Relaxed structures from a DFT study of these cases:
- N on Si's site with added H near the interface of SiO2 on Si(001) (model 3)
- N on Si's site near the interface of SiO2 on Si(001) (model 3)

They can include metastable forms and reference structures, such as a clean host or a free molecule. Learned potentials proposed many of the starting structures, and made any amorphous part.

A periodic cell (H7NO69Si132, charge -1, net moment 2 μB), relaxed in r2SCAN:
209
Lattice="10.8886 0 0 0 10.8886 0 0.5359 0.1607 30.0152" pbc="T T T"
O 2.84 8.177 0.149
O 8.35 2.69 0.242
Si 4.432 4.104 0.649
Si 1.687 7.089 0.622
Si 3.955 9.3 0.639
Si 1.32 1.272 0.728
Si 7.274 1.556 0.783
Si 9.467 3.753 0.84
Si 7.487 7.364 0.776
Si 9.167 9.088 0.754
Si 2.849 5.398 1.858
Si 5.607 8.194 1.943
Si 2.858 0.016 1.981
Si 8.364 5.503 1.967
Si 0.119 8.196 1.976
Si 5.711 2.763 2.066
Si 8.324 10.829 2.099
Si 0.073 2.595 2.183
Si 4.261 1.369 3.333
Si 1.524 4.062 3.325
Si 4.256 6.747 3.268
Si 7.03 4.149 3.405
Si 9.751 6.77 3.382
Si 1.489 9.547 3.357
Si 6.871 9.545 3.413
Si 9.66 1.242 3.524
Si 2.888 8.132 4.636
Si 2.891 2.717 4.691
Si 0.2 5.408 4.734
Si 5.596 5.448 4.717
Si 8.311 8.144 4.683
Si 8.336 2.719 4.758
Si 0.177 10.825 4.818
Si 5.564 10.909 4.763
Si 1.541 1.351 6.09
Si 6.951 1.376 6.099
Si 9.736 4.041 6.105
Si 4.249 4.072 6.069
Si 1.558 6.787 6.064
Si 6.97 6.794 6.077
Si 4.211 9.493 6.063
Si 9.662 9.468 6.104
Si 5.596 2.723 7.443
Si 2.906 5.431 7.439
Si 8.337 5.401 7.412
Si 0.16 8.113 7.422
Si 5.593 8.15 7.424
Si 2.874 10.86 7.435
Si 8.32 10.881 7.428
Si 0.204 2.692 7.48
Si 4.239 1.348 8.779
Si 9.687 1.336 8.814
Si 1.595 4.048 8.831
Si 6.977 4.063 8.801
Si 9.709 6.734 8.773
Si 4.254 6.788 8.822
Si 1.503 9.494 8.783
Si 6.948 9.521 8.772
Si 0.186 5.383 10.14
Si 8.315 8.11 10.062
Si 5.567 10.874 10.122
Si 2.981 2.708 10.222
Si 8.313 2.692 10.176
Si 5.633 5.419 10.171
Si 2.86 8.153 10.162
Si 11.048 10.847 10.154
Si 9.671 9.412 11.432
Si 1.548 1.334 11.49
Si 6.921 1.301 11.504
Si 9.692 4.07 11.513
Si 1.549 6.722 11.513
Si 6.981 6.811 11.497
Si 4.198 9.562 11.513
Si 4.413 4.035 11.642
Si 8.247 10.721 12.733
Si 11.071 2.681 12.818
Si 8.371 5.493 12.818
Si 10.983 8.038 12.81
Si 5.578 8.189 12.8
Si 2.978 5.417 12.891
Si 2.849 10.902 12.937
Si 5.742 2.609 13.085
Si 9.618 1.213 13.956
Si 1.422 9.417 14.112
N 6.933 3.276 14.223
Si 1.559 4.057 14.177
Si 4.286 6.89 14.232
Si 6.87 9.502 14.236
Si 9.634 6.784 14.3
Si 4.167 1.386 14.395
H 6.592 4.147 14.683
Si 8.177 2.496 15.213
Si 10.86 10.713 15.366
Si 11.051 5.365 15.529
Si 2.771 8.139 15.517
Si 8.226 8.173 15.631
Si 5.521 10.846 15.674
Si 2.996 3.012 15.75
Si 5.719 5.888 15.774
O 1.006 0.856 16.113
Si 9.856 3.609 16.497
Si 7.218 1.126 16.856
Si 4.176 4.667 16.899
Si 1.719 6.523 16.88
Si 3.945 9.591 16.901
Si 9.354 9.748 16.876
Si 0.649 2.06 17.139
O 2.141 2.718 17.184
Si 6.871 7.223 17.318
O 8.317 10.917 17.412
O 2.909 5.569 17.474
H 3.043 10.567 17.578
H 9.365 4.006 17.831
O 6.754 2.063 18.117
O 4.932 4.006 18.193
O 1.008 7.223 18.17
O 9.924 9.001 18.228
Si 5.356 8.608 18.436
O 11.035 1.358 18.512
Si 6.269 3.411 18.864
O 9.52 6.425 18.949
Si 10.558 7.679 18.931
O 7.478 4.496 18.951
Si 7.931 6.057 19.142
O 5.902 9.913 19.301
O 4.785 7.558 19.582
Si 10.837 1.293 20.104
O 5.845 3.034 20.368
O 10.991 8.133 20.427
O 9.261 1.239 20.528
O 0.619 10.798 20.65
O 0.636 2.619 20.693
O 7.701 6.368 20.741
Si 5.593 10.436 20.802
O 4.564 0.787 20.877
O 3.238 3.019 20.995
Si 4.679 2.359 21.247
Si 4.562 7.679 21.183
Si 10.878 9.466 21.335
O 1.55 4.987 21.422
O 6.98 10.953 21.434
O 3.029 7.277 21.502
Si 8.551 0.286 21.641
Si 1.76 3.367 21.565
O 4.92 9.204 21.623
O 9.298 9.738 21.605
O 5.504 6.68 22.031
Si 7.012 6.126 22.189
Si 2.3 6.096 22.33
O 6.997 4.56 22.633
O 0.749 9.22 22.735
O 5.168 2.58 22.779
O 8.755 0.957 23.091
O 1.532 2.83 23.071
O 3.433 5.264 23.134
O 1.31 6.746 23.422
O 7.731 6.966 23.376
Si 6.197 3.524 23.601
H 2 3.237 23.807
Si 0.656 8.134 23.926
O 10.016 7.829 24.276
O 7.185 2.564 24.446
Si 8.075 1.212 24.525
O 5.35 4.41 24.662
Si 3.909 5.13 24.66
Si 8.598 7.24 24.714
O 7.166 10.805 24.935
O 1.394 8.702 25.228
O 2.763 4.182 25.319
O 4.011 6.581 25.348
O 8.784 5.838 25.52
O 9.29 1.447 25.565
O 7.937 8.362 25.686
O 5.422 8.83 25.741
Si 6.87 9.556 25.938
H 2.87 10.64 25.897
O 0.757 2.679 26.169
Si 4.52 7.665 26.441
Si 2.152 9.477 26.428
Si 2.036 3.559 26.622
Si 10.152 2.243 26.67
O 9.368 3.63 27
Si 8.984 5.21 27.002
O 3.223 8.412 27.062
O 3.116 2.615 27.361
O 5.288 4.148 27.421
O 6.932 10.178 27.436
O 5.371 6.831 27.549
O 1.076 9.984 27.524
O 1.625 4.794 27.568
O 5.378 1.438 27.742
O 10.184 6.041 27.736
O 7.592 5.384 27.794
O 10.348 1.206 27.904
Si 4.576 2.812 28.027
Si 6.015 5.444 28.102
Si 6.157 0.227 28.507
Si 0.591 5.521 28.575
Si 11.03 10.776 28.583
O 9.935 9.742 29.19
O 1.402 6.709 29.305
O 5.104 10.184 29.309
H 7.734 7.284 29.358
O 7.222 0.927 29.489
O 4.444 3.102 29.613
O 10.942 4.415 29.612
O 5.787 5.345 29.708
H 2.385 2.381 29.762
O 0.995 0.334 29.874

A periodic cell (H7NO69Si132, charge -3), relaxed in r2SCAN:
209
Lattice="10.8886 0 0 0 10.8886 0 0.5359 0.1607 30.0152" pbc="T T T"
O 2.843 8.181 0.138
O 8.358 2.69 0.233
Si 1.694 7.098 0.643
Si 1.334 1.285 0.747
Si 4.439 4.109 0.672
Si 3.954 9.301 0.655
Si 7.283 1.565 0.801
Si 7.498 7.377 0.796
Si 9.172 9.094 0.775
Si 9.471 3.749 0.855
Si 2.854 5.405 1.864
Si 5.61 8.206 1.947
Si 2.866 0.018 1.987
Si 8.38 5.508 1.963
Si 0.121 8.206 1.984
Si 5.724 2.773 2.075
Si 8.328 10.834 2.107
Si 0.074 2.593 2.191
Si 4.268 1.378 3.335
Si 1.529 4.063 3.328
Si 4.261 6.757 3.273
Si 7.048 4.163 3.406
Si 9.757 6.777 3.387
Si 1.495 9.552 3.365
Si 6.874 9.552 3.421
Si 9.659 1.248 3.536
Si 2.894 8.139 4.635
Si 2.9 2.724 4.687
Si 0.205 5.412 4.732
Si 5.607 5.456 4.711
Si 8.317 8.15 4.675
Si 5.567 0.03 4.762
Si 8.341 2.734 4.757
Si 0.182 10.831 4.818
Si 1.549 1.36 6.088
Si 6.955 1.392 6.093
Si 9.742 4.05 6.11
Si 4.262 4.079 6.061
Si 1.566 6.791 6.061
Si 6.978 6.802 6.077
Si 4.216 9.501 6.063
Si 9.664 9.474 6.101
Si 5.604 2.734 7.443
Si 2.922 5.436 7.431
Si 8.341 5.407 7.417
Si 0.163 8.116 7.418
Si 5.599 8.159 7.422
Si 2.88 10.87 7.436
Si 8.323 10.898 7.418
Si 0.217 2.702 7.482
Si 4.246 1.358 8.783
Si 9.688 1.351 8.81
Si 1.615 4.06 8.828
Si 6.979 4.071 8.813
Si 9.715 6.742 8.778
Si 4.267 6.789 8.823
Si 1.506 9.499 8.78
Si 6.954 9.539 8.762
Si 0.192 5.374 10.138
Si 8.302 8.119 10.056
Si 5.573 10.881 10.127
Si 11.046 10.854 10.148
Si 2.998 2.721 10.232
Si 8.332 2.712 10.189
Si 5.65 5.44 10.192
Si 2.865 8.155 10.159
Si 9.669 9.412 11.423
Si 1.541 1.346 11.484
Si 6.929 1.314 11.505
Si 9.662 4.139 11.53
Si 1.55 6.724 11.509
Si 7.035 6.802 11.517
Si 4.201 9.558 11.52
Si 4.437 4.043 11.667
Si 8.243 10.716 12.733
Si 11.05 2.706 12.786
Si 10.96 8.021 12.808
Si 5.58 8.165 12.795
Si 8.194 5.345 12.914
Si 2.984 5.429 12.898
Si 2.814 10.883 12.935
Si 5.716 2.562 13.116
Si 9.622 1.219 13.942
Si 1.388 9.401 14.108
Si 1.549 4.058 14.161
Si 9.577 6.735 14.214
Si 6.86 9.489 14.237
Si 4.301 6.878 14.266
Si 4.122 1.349 14.391
N 6.78 3.071 14.414
H 6.553 4.03 14.771
Si 8.163 2.423 15.248
Si 10.834 10.706 15.361
Si 11.021 5.372 15.489
Si 2.752 8.132 15.501
Si 8.221 8.137 15.608
Si 2.994 3.021 15.733
Si 5.799 5.796 15.701
Si 5.506 10.831 15.675
O 0.984 0.823 16.141
Si 9.838 3.607 16.472
Si 7.22 1.071 16.886
Si 4.194 4.698 16.854
Si 1.705 6.502 16.852
Si 3.933 9.566 16.896
Si 9.33 9.712 16.861
Si 0.636 2.068 17.116
O 2.129 2.717 17.165
Si 6.838 7.198 17.283
O 2.897 5.553 17.451
O 8.284 10.841 17.473
H 3.048 10.545 17.596
H 9.385 4.003 17.823
O 6.745 2.033 18.138
O 4.919 3.999 18.167
O 1.007 7.173 18.176
O 9.941 8.974 18.209
Si 5.359 8.584 18.419
O 11.027 1.402 18.52
Si 6.251 3.404 18.836
Si 10.554 7.648 18.909
O 7.467 4.481 18.956
O 9.506 6.405 18.959
Si 7.906 6.053 19.107
O 5.883 9.9 19.305
O 4.786 7.549 19.597
Si 10.819 1.297 20.097
O 5.817 3.044 20.353
O 10.982 8.115 20.414
O 9.242 1.237 20.53
O 0.594 10.791 20.632
O 0.61 2.604 20.741
O 7.676 6.369 20.724
Si 5.575 10.431 20.793
O 4.548 0.786 20.88
O 3.217 3.013 21.018
Si 4.668 2.36 21.235
Si 4.56 7.681 21.185
Si 10.858 9.452 21.303
O 1.533 4.982 21.446
O 6.96 10.952 21.44
O 3.027 7.272 21.514
Si 8.534 0.273 21.629
Si 1.742 3.361 21.588
O 4.901 9.208 21.634
O 9.277 9.723 21.583
O 5.501 6.696 22.06
Si 7.011 6.133 22.173
Si 2.294 6.096 22.338
O 6.994 4.566 22.629
O 0.727 9.218 22.712
O 5.166 2.581 22.77
O 8.753 0.928 23.089
O 1.527 2.84 23.104
O 3.425 5.262 23.145
O 1.305 6.753 23.43
O 7.751 6.961 23.365
Si 6.196 3.524 23.587
H 2.01 3.254 23.827
Si 0.654 8.15 23.916
O 10.02 7.848 24.297
O 7.191 2.563 24.426
Si 8.079 1.211 24.519
O 5.351 4.402 24.658
Si 3.915 5.13 24.666
Si 8.6 7.244 24.711
O 7.166 10.812 24.95
O 1.41 8.741 25.198
O 2.77 4.19 25.335
O 4.029 6.584 25.345
O 9.301 1.462 25.548
O 8.793 5.845 25.521
O 7.924 8.362 25.68
O 5.416 8.842 25.76
H 2.893 10.646 25.922
Si 6.868 9.562 25.953
O 0.764 2.688 26.182
Si 2.153 9.485 26.428
Si 4.519 7.665 26.451
Si 2.043 3.565 26.641
Si 10.154 2.248 26.671
O 9.365 3.634 26.99
Si 8.991 5.217 27.006
O 3.208 8.4 27.054
O 3.127 2.619 27.368
O 5.297 4.151 27.423
O 6.938 10.184 27.448
O 1.063 9.988 27.508
O 1.632 4.802 27.579
O 5.37 6.831 27.555
O 5.385 1.44 27.745
O 10.196 6.04 27.734
O 7.595 5.394 27.786
O 10.339 1.202 27.893
Si 4.587 2.816 28.041
Si 6.02 5.447 28.116
Si 6.161 0.231 28.528
Si 0.595 5.524 28.596
Si 11.036 10.784 28.59
O 9.951 9.753 29.203
O 1.406 6.712 29.318
O 5.103 10.184 29.312
H 7.733 7.294 29.378
O 7.223 0.938 29.5
O 4.459 3.11 29.619
O 10.939 4.408 29.61
O 5.796 5.345 29.714
O 1.031 0.362 29.843
H 2.404 2.411 29.799

A periodic cell (H7NO69Si132), relaxed in r2SCAN:
209
Lattice="10.8886 0 0 0 10.8886 0 0.5359 0.1607 30.0152" pbc="T T T"
O 2.84 8.158 0.149
O 8.355 2.671 0.243
Si 4.427 4.094 0.639
Si 1.682 7.072 0.61
Si 3.955 9.283 0.629
Si 1.316 1.251 0.717
Si 9.167 9.077 0.746
Si 7.275 1.541 0.777
Si 9.469 3.743 0.824
Si 7.487 7.346 0.77
Si 2.848 5.387 1.859
Si 5.609 8.176 1.94
Si 8.36 5.482 1.967
Si 0.121 8.179 1.974
Si 2.857 10.884 1.976
Si 5.711 2.749 2.062
Si 8.326 10.815 2.1
Si 0.08 2.589 2.173
Si 4.275 1.337 3.326
Si 1.529 4.045 3.326
Si 4.261 6.73 3.272
Si 7.029 4.131 3.413
Si 9.753 6.745 3.377
Si 1.496 9.525 3.36
Si 6.878 9.522 3.412
Si 9.674 1.228 3.517
Si 2.916 2.699 4.682
Si 0.199 5.386 4.742
Si 5.602 5.44 4.737
Si 2.894 8.111 4.654
Si 8.315 8.116 4.689
Si 8.338 2.69 4.767
Si 0.19 10.812 4.824
Si 5.568 10.87 4.778
Si 1.588 1.329 6.08
Si 6.952 1.342 6.109
Si 9.734 4.016 6.114
Si 4.258 4.051 6.082
Si 1.562 6.76 6.072
Si 6.974 6.788 6.11
Si 4.227 9.448 6.102
Si 9.671 9.441 6.097
Si 8.329 5.376 7.433
Si 0.169 8.093 7.428
Si 8.319 10.831 7.432
Si 0.248 2.667 7.454
Si 5.605 2.698 7.46
Si 2.907 5.405 7.46
Si 5.599 8.115 7.515
Si 2.907 10.843 7.46
Si 9.758 1.268 8.736
Si 4.263 1.337 8.823
Si 1.593 4.027 8.848
Si 6.983 4.023 8.832
Si 9.708 6.716 8.773
Si 1.534 9.46 8.781
Si 4.257 6.694 8.902
Si 6.951 9.533 8.854
Si 8.456 2.663 10.062
Si 0.203 5.393 10.147
Si 8.3 8.05 10.092
Si 11.052 10.785 10.141
Si 5.636 0.085 10.241
Si 2.945 2.661 10.249
Si 2.895 8.152 10.186
Si 5.583 5.253 10.303
Si 9.683 9.352 11.422
Si 1.51 1.286 11.484
Si 7.165 1.415 11.537
Si 9.722 4.04 11.482
Si 6.94 6.735 11.505
Si 1.535 6.75 11.519
Si 4.226 9.592 11.53
Si 4.252 3.892 11.852
Si 8.33 10.698 12.724
Si 11.071 2.66 12.828
Si 8.131 5.186 12.819
Si 10.921 7.972 12.838
Si 5.587 8.182 12.799
Si 2.9 5.443 12.934
Si 2.864 10.938 12.94
N 4.995 2.989 13.25
Si 6.79 3.095 13.269
Si 9.673 1.163 13.993
Si 1.418 9.383 14.111
Si 4.188 1.676 14.243
Si 1.485 4.092 14.212
Si 4.275 6.902 14.228
Si 6.881 9.537 14.19
Si 9.48 6.641 14.274
Si 8.193 2.496 15.174
H 6.659 5.009 15.3
Si 10.9 10.677 15.403
Si 5.532 0.127 15.493
Si 2.789 8.164 15.526
Si 10.985 5.385 15.573
Si 8.193 8.168 15.602
Si 2.946 3.062 15.76
Si 5.646 5.943 15.873
O 1.038 0.833 16.14
Si 9.853 3.582 16.513
Si 7.21 1.145 16.8
Si 3.97 9.742 16.776
Si 1.696 6.572 16.892
Si 9.338 9.734 16.866
Si 4.112 4.668 16.956
Si 0.646 2.036 17.157
O 2.123 2.728 17.2
O 8.271 10.899 17.348
Si 6.866 7.296 17.357
O 2.871 5.606 17.503
H 3.053 10.683 17.477
H 9.274 3.911 17.83
O 6.762 2.095 18.053
O 4.888 3.981 18.215
O 0.988 7.29 18.166
O 9.852 9.001 18.243
Si 5.327 8.721 18.376
O 11.014 1.33 18.515
Si 6.256 3.407 18.854
O 7.432 4.53 18.919
O 9.518 6.411 18.91
Si 10.526 7.693 18.938
Si 7.93 6.071 19.148
O 5.889 9.984 19.273
O 4.662 7.676 19.477
Si 10.831 1.287 20.114
O 5.865 2.99 20.352
O 10.946 8.133 20.437
O 9.254 1.249 20.535
O 0.651 2.614 20.669
O 7.751 6.366 20.749
O 0.604 10.789 20.66
Si 5.58 10.456 20.797
O 4.533 0.789 20.89
O 3.25 3.048 20.963
Si 4.519 7.701 21.098
Si 4.674 2.363 21.242
O 1.545 4.989 21.407
Si 10.852 9.466 21.351
O 6.965 10.973 21.427
Si 1.768 3.372 21.545
O 3 7.285 21.46
Si 8.536 0.299 21.648
O 4.923 9.198 21.587
O 9.274 9.748 21.614
O 5.48 6.657 21.867
Si 6.977 6.129 22.159
Si 2.294 6.103 22.31
O 6.964 4.566 22.609
O 0.727 9.214 22.747
O 5.154 2.589 22.773
O 1.552 2.82 23.045
O 8.739 0.971 23.095
O 3.439 5.286 23.114
O 1.306 6.742 23.409
O 7.62 6.976 23.384
Si 6.181 3.534 23.595
H 2.008 3.232 23.787
Si 0.614 8.107 23.918
O 9.963 7.777 24.194
O 7.173 2.58 24.443
Si 8.055 1.223 24.528
Si 3.895 5.139 24.647
O 5.335 4.419 24.657
Si 8.547 7.233 24.69
O 7.142 10.818 24.933
O 2.746 4.186 25.299
O 3.998 6.587 25.339
O 1.3 8.652 25.26
O 8.741 5.837 25.509
O 9.269 1.447 25.572
O 7.932 8.375 25.67
O 5.411 8.832 25.745
H 2.808 10.604 25.823
Si 6.858 9.561 25.929
O 0.743 2.68 26.165
Si 4.502 7.667 26.436
Si 2.108 9.455 26.408
Si 2.026 3.56 26.605
Si 10.138 2.246 26.668
O 9.353 3.633 26.997
Si 8.964 5.213 26.989
O 3.198 8.412 27.047
O 3.109 2.618 27.346
O 5.285 4.143 27.419
O 6.93 10.176 27.432
O 5.347 6.829 27.55
O 1.069 9.99 27.529
O 1.62 4.794 27.556
O 5.368 1.432 27.746
O 10.173 6.041 27.718
O 7.581 5.392 27.798
O 10.338 1.21 27.908
Si 4.566 2.809 28.018
Si 6.002 5.445 28.096
Si 6.151 0.22 28.5
Si 0.579 5.519 28.554
Si 11.014 10.774 28.579
O 9.921 9.733 29.186
O 1.389 6.701 29.3
O 5.103 10.169 29.305
H 7.74 7.266 29.352
O 7.214 0.912 29.493
O 4.431 3.097 29.608
O 10.931 4.414 29.597
H 2.388 2.343 29.74
O 5.777 5.341 29.707
O 0.966 0.318 29.888

A periodic cell (H7NO69Si132), relaxed in r2SCAN:
209
Lattice="10.8886 0 0 0 10.8886 0 0.5359 0.1607 30.0152" pbc="T T T"
O 2.803 8.15 0.141
O 8.318 2.663 0.237
Si 4.391 4.08 0.646
Si 1.652 7.061 0.606
Si 3.918 9.275 0.615
Si 1.268 1.236 0.719
Si 7.438 7.322 0.744
Si 9.119 9.053 0.714
Si 7.235 1.537 0.775
Si 9.439 3.721 0.83
Si 2.8 5.368 1.846
Si 8.31 5.462 1.948
Si 0.068 8.16 1.949
Si 5.561 8.152 1.92
Si 2.811 10.867 1.965
Si 5.662 2.728 2.059
Si 8.277 10.79 2.074
Si 10.919 2.56 2.182
Si 4.214 1.329 3.315
Si 1.474 4.032 3.31
Si 4.202 6.707 3.25
Si 1.435 9.506 3.334
Si 6.979 4.104 3.398
Si 9.696 6.732 3.354
Si 6.823 9.504 3.387
Si 9.612 1.194 3.504
Si 2.825 8.086 4.622
Si 2.835 2.674 4.672
Si 0.135 5.367 4.715
Si 5.527 5.396 4.703
Si 8.252 8.095 4.666
Si 5.51 10.86 4.745
Si 8.277 2.653 4.754
Si 0.118 10.773 4.804
Si 1.487 6.742 6.046
Si 6.89 6.748 6.049
Si 4.149 9.45 6.04
Si 1.484 1.307 6.06
Si 6.898 1.298 6.104
Si 4.183 4.014 6.064
Si 9.669 3.995 6.08
Si 9.603 9.411 6.089
Si 0.135 2.635 7.448
Si 5.529 2.647 7.434
Si 8.243 5.344 7.374
Si 2.825 5.381 7.423
Si 5.522 8.105 7.408
Si 10.976 8.057 7.419
Si 2.806 10.812 7.41
Si 8.255 10.781 7.449
Si 9.589 6.68 8.736
Si 4.183 1.259 8.772
Si 9.635 1.265 8.781
Si 1.501 3.998 8.802
Si 6.901 4.002 8.775
Si 4.167 6.754 8.79
Si 6.88 9.41 8.815
Si 1.435 9.454 8.758
Si 8.247 2.607 10.122
Si 10.926 5.322 10.077
Si 5.545 5.384 10.116
Si 8.222 7.971 10.145
Si 2.784 8.122 10.142
Si 5.505 10.783 10.149
Si 10.98 10.782 10.145
Si 2.909 2.653 10.161
Si 1.522 1.276 11.438
Si 1.359 6.714 11.384
Si 9.565 9.37 11.43
Si 6.862 1.258 11.491
Si 9.597 3.972 11.476
Si 4.307 4.023 11.552
Si 6.886 6.602 11.607
Si 4.173 9.436 11.555
Si 10.993 2.587 12.735
Si 2.748 5.383 12.676
Si 10.835 7.968 12.793
Si 8.159 10.666 12.77
Si 5.518 8.022 12.919
Si 2.885 10.919 12.884
Si 5.846 2.801 12.984
Si 8.107 5.037 12.988
N 7.215 3.679 13.831
Si 9.543 1.202 13.949
Si 1.413 4.041 14.037
Si 1.339 9.464 13.987
Si 3.957 6.747 14.126
Si 4.285 1.494 14.327
Si 9.442 6.63 14.283
Si 6.798 9.434 14.315
Si 8.187 2.712 15.071
Si 10.864 10.744 15.322
Si 2.691 8.257 15.383
Si 3.001 3.126 15.517
Si 11.02 5.394 15.477
Si 8.163 8.074 15.711
Si 5.53 10.93 15.705
Si 4.06 5.2 15.898
O 1.054 0.848 16.068
H 7.13 4.498 16.263
Si 9.929 3.606 16.459
Si 1.681 6.673 16.733
Si 7.291 1.258 16.799
Si 3.984 9.557 16.837
Si 9.386 9.729 16.821
O 2.261 2.815 16.993
Si 6.04 5.222 16.987
Si 0.785 2.095 17.074
O 2.999 5.754 17.071
O 8.401 0.109 17.221
Si 7.067 7.181 17.65
H 3.066 10.427 17.629
H 9.375 4.004 17.765
O 1.127 7.313 18.117
O 7.106 2.143 18.167
O 9.977 9.041 18.203
O 5.624 4.321 18.306
Si 5.364 8.568 18.441
O 0.36 1.427 18.491
Si 10.736 7.805 18.956
Si 6.732 3.436 19.073
O 9.799 6.494 19.154
O 5.844 9.947 19.219
O 7.985 4.449 19.364
Si 8.257 6.072 19.443
O 4.691 7.61 19.594
Si 11.006 1.418 20.088
O 6.064 2.947 20.437
O 0.368 8.344 20.384
O 9.422 1.354 20.497
O 0.787 2.777 20.605
Si 5.688 10.463 20.75
O 0.799 10.969 20.731
O 4.647 0.798 20.916
O 3.41 3.104 20.918
O 7.974 6.453 21.003
Si 4.635 7.724 21.209
O 7.127 10.995 21.22
Si 4.8 2.374 21.26
O 1.72 5.092 21.367
Si 11.05 9.613 21.361
Si 1.931 3.473 21.495
Si 8.666 0.374 21.562
O 3.114 7.419 21.646
O 5.13 9.215 21.628
O 9.454 9.848 21.55
O 5.577 6.638 21.936
Si 7.069 6.159 22.313
Si 2.376 6.177 22.368
O 7.056 4.587 22.728
O 5.208 2.616 22.81
O 0.819 9.289 22.797
O 8.729 1.019 23.037
O 1.687 2.89 22.979
O 3.486 5.322 23.177
O 1.302 6.767 23.413
O 7.597 7.036 23.563
H 2.131 3.268 23.745
Si 6.229 3.54 23.663
Si 0.653 8.15 23.935
O 9.992 7.848 24.211
Si 8.086 1.202 24.501
O 7.194 2.555 24.503
O 5.369 4.418 24.718
Si 3.929 5.139 24.707
Si 8.615 7.279 24.793
O 7.202 10.775 24.9
O 2.77 4.176 25.318
O 1.351 8.647 25.29
O 4.009 6.581 25.409
O 9.313 1.409 25.532
O 8.829 5.857 25.553
O 5.481 8.796 25.738
O 8.029 8.402 25.808
H 2.809 10.641 25.848
Si 6.905 9.562 25.949
O 0.742 2.661 26.128
Si 2.141 9.474 26.433
Si 4.544 7.68 26.469
Si 10.147 2.22 26.644
Si 2.007 3.547 26.597
O 9.36 3.603 26.987
Si 8.964 5.18 27.018
O 3.261 8.464 27.07
O 3.063 2.6 27.365
O 5.212 4.159 27.436
O 6.913 10.219 27.429
O 1.569 4.778 27.537
O 5.372 6.844 27.596
O 1.088 9.977 27.556
O 5.328 1.443 27.743
O 7.551 5.325 27.778
O 10.126 6.011 27.806
O 10.34 1.19 27.889
Si 4.518 2.81 28.029
Si 5.984 5.431 28.113
Si 6.111 0.234 28.498
Si 0.563 5.486 28.579
Si 10.996 10.754 28.577
O 9.888 9.711 29.155
O 1.384 6.678 29.29
H 7.686 7.244 29.327
O 5.069 10.168 29.295
O 7.17 0.925 29.489
O 4.385 3.084 29.62
O 10.953 4.373 29.632
H 2.33 2.325 29.733
O 5.769 5.313 29.723
O 0.907 0.297 29.91
